First-principles data

Tl2Pd3S2 (R-3m), r2SCAN-relaxed structure
functional: r2SCAN + spin-orbit coupling
average carrier speed at the Fermi level: 3.97 ×10⁵ m/s

CuZrGe (Pnma), structure optimized with r2SCAN, axes chosen so that c > a > b
functional: r2SCAN + spin-orbit coupling
average carrier speed at the Fermi level: 3.95 ×10⁵ m/s

fcc lanthanum, r2SCAN-relaxed structure
functional: DFT-r2SCAN
remark: the structure isn't fully relaxed; the lattice has imaginary phonons at 295 K in one or more functionals
average carrier speed at the Fermi level: 4.83 ×10⁵ m/s

AlPtHf (P-62c), r2SCAN-relaxed structure
functional: DFT-HSE06
average carrier speed at the Fermi level: 2.67 ×10⁵ m/s

Ni2SbTe2 (P63/mmc), r2SCAN-relaxed structure
functional: DFT-HSE06
remark: without dispersion, so weakly bound layers or chains may lie too far apart
average carrier speed at the Fermi level: 6.64 ×10⁵ m/s

Bi8Ni8SI (P4), r2SCAN-relaxed structure
functional: DFT-r2SCAN
average carrier speed at the Fermi level: 3.35 ×10⁵ m/s

IrIn2 (Fddd), r2SCAN structure, axes a < b < c
functional: r2SCAN + spin-orbit coupling
average carrier speed at the Fermi level: 5.04 ×10⁵ m/s

CoLaGe3 (I4mm), r2SCAN-relaxed structure
functional: r2SCAN + spin-orbit coupling
average carrier speed at the Fermi level: 5.21 ×10⁵ m/s